{"formula": "the first transition state in the aqueous oxidation of the Si-As bond of SiF3-AsH2 (a cluster model of arsenic-doped silicon) by peracetic acid", "case": "3 further explicit waters, etchant at 1 mol/L, multistep oxidation; at this point: Si-O forms and H transfer", "xc": "B3LYP-D4/C-PCM", "internuclear distance of the scissile Si–As bond to the leaving group [angstrom]": 2.355, "imaginary frequency magnitude [cm⁻¹]": 244, "forming Si–O bond distance [angstrom]": 2.088, "angle of the bond being formed to the leaving-group bond [°]": 87}